Simulation summary

Crystal  Symmetry  System  Theory  Result
Ni2ZrYP2  #194  -  r²SCAN  electrical resistivity due to phonon scattering at 300 K in the direction of highest conductivity (r²SCAN plus any spin-orbit coupling correction) 28.82 μΩ-cm
CuMn2Sr2As2O2  #119  (106) facet  r²SCAN  E_surf 0.98 J/m2
GaZnCsF6  #74  (031) facet  r²SCAN  E_surf 0.54 J/m2
Y2Cr3O12  Fddd  -  r²SCAN+U  calculated density 3.69 g cm⁻³; energy above the convex hull of competing phases 13 meV atom⁻¹
In3SbSe6  P-1  -  DD-r²SCANH with spin-orbit coupling  calculated Eg 1.73 eV
Ca3BO3P  #194  -  AMSET without the carriers' screening of phonons (r²SCAN's bands fitted to HSE06's, with spin-orbit coupling)  fraction of hole scattering due to polar phonons in the pure crystal at 900 K 86 %; AMSET p-type PF_best/PF_worst at 900 K and the optimal doping for the best axis 3.9; p-type PF_max (AMSET, best axis, 900 K) 11.6 μW/(cm K²); σ (p = 10¹⁹ cm⁻³, 900 K, AMSET) 1 S/cm; hole drift mobility μ computed using AMSET at a carrier density of 10¹⁹ cm⁻³ and 900 K 1 cm²/(V s)
SmCsSiS4  #19  -  r²SCAN+rVV10  formation energy from the elements -1.70 eV/atom
MoSc2O6  #150  -  r²SCAN+rVV10  calculated density 4.51 g cm⁻³; energy above the convex hull of competing phases 8 meV atom⁻¹; cohesive energy of the solid 6.63 eV/atom